Computed values

PBEsol run on Co diffusion along the coincidence interface of Rh(111) with β-Si3N4(0001), matched at 25:3 surface cells, rotated by 30°, Si3N4 strained by 2% and 2% (remark: the same calculation in r2SCAN missed its lab check; an idealized interface) finished: activation energy including any defect formation (along [-101]) = 2.67 eV, activation energy including any defect formation (along [1-21]) = 2.67 eV, activation energy in the easiest direction minus the bulk's = -1.12 eV, activation energy in the easiest direction minus the bulk's, plus the segregation energy = -1.39 eV
HSE06 run on indium phosphide (InP), hydrogen-silicon pair (Hᵢ–Si_In), ground-state configuration in each charge state (remark: the pair may not be bound) finished: lowest principal value of the elastic dipole (positive if it expands the crystal) (charge +2, Fermi level at the valence band top) = -1.7 eV, middle principal value of the elastic dipole (positive if it expands the crystal) (charge +2, Fermi level at the valence band top) = -1.2 eV, highest principal value of the elastic dipole (positive if it expands the crystal) (charge +2, Fermi level at the valence band top) = 3.4 eV